First-principles data

formula; system; method; remark; 0 K dissociation energy [eV]
gas-phase O-loss channel [AsO2Cl]⁺ → [AsOCl]⁺ + O; -; ωB97M-V//ωB97X-D3(BJ); "not checked against measurements; unsure, as CCSD(T) disagrees"; 1.80
gas-phase dissociation Mo(O)EtCl⁻ (rearranged) → MoOCl + C2H5⁻; -; ωB97M-V//ωB97X-D3(BJ); not checked against measurements; 5.34
gas-phase dissociation TaCl4(OtBu)⁺ → TaCl3(OtBu) + Cl⁺; -; ωB97M-V//ωB97X-D3(BJ); not checked against measurements; 7.27
gas-phase H-loss channel [CHF2OCH3]⁺ → [CH3OCF2]⁺ + H; parent molecule: difluoromethyl methyl ether; ωB97M-V//ωB97X-D3(BJ); not checked against measurements; 0.56
the gas-phase dissociation TiOCl2⁻ → TiOCl⁻ + Cl; -; ωB97M-V//ωB97X-D3(BJ); not checked against measurements; 5.61
Br⁺ elimination from Si2Br6⁺ in vacuum to yield SiBr3SiBr2; parent molecule: hexabromodisilane; ωB97M-V//ωB97X-D3(BJ); not checked against measurements; 6.08
the gas-phase dissociation Si(SiH3)Cl⁺ → SiCl + SiH3⁺; -; ωB97M-V//ωB97X-D3(BJ); not checked against measurements; 2.31
gas-phase dissociation B(SiMe3)Cl2⁻ → B(SiMe3)Cl⁻ + Cl; -; ωB97M-V//ωB97X-D3(BJ); "not checked against measurements; a ground state's spin is unsure"; 5.07
HfCl3⁺ + O2CH dissociation channel of isolated HfCl3(O2CH)⁺; -; ωB97M-V//ωB97X-D3(BJ); not checked against measurements; 2.86
gas-phase dissociation NbCl4(SMe)⁻ → NbCl3(SMe) + Cl⁻; -; ωB97M-V//ωB97X-D3(BJ); not checked against measurements; 2.46
elimination of a neutral F atom from the gas-phase SnFI2⁺ cation, with rearrangement of the resulting SnI2⁺; -; ωB97M-V//ωB97X-D3(BJ); not checked against measurements; 3.71
gas-phase dissociation TaCl4(NEtMe)⁺ → TaCl3(NEtMe) + Cl⁺; -; ωB97M-V//ωB97X-D3(BJ); "not checked against measurements; the ion is at best metastable"; 8.26
gas-phase dissociation InMe3(OH2)⁺ → InMe2(OH2) + CH3⁺; -; ωB97M-V//ωB97X-D3(BJ); not checked against measurements; 5.02
gas-phase dissociation InMe2(SH)⁺ → InMe(SH) + CH3⁺; -; ωB97M-V//ωB97X-D3(BJ); not checked against measurements; 3.84
gas-phase F atom loss from XeF⁺ to form Xe⁺; -; ωB97M-V//ωB97X-D3(BJ); not checked against measurements; 1.70
gas-phase dissociation NbF5(C2H4)⁺ (in loosely held pieces) → NbF5 + C2H4⁺; -; ωB97M-V//ωB97X-D3(BJ); "not checked against measurements; DFT may falsely share the charge between the ion's pieces"; 0.54